Computed values

When HfMn2Nb (P4/mmm) is calculated with PBEsol, the DOS within ~0.4 eV of EF is 0.830 states/eV per atom, the degree of spin polarisation around EF is -18.67 % and the largest local spin magnetic moment μ_spin is 0.307 μ_B.